Simulation summary

When MgSc2Zr2N5 (No. 139) is calculated with PBEsol, the bulk modulus is 227 GPa.